{"formula": "alpha-Mg2C3", "xc": "AM05", "median energy of the optical transitions [eV]": 4.635}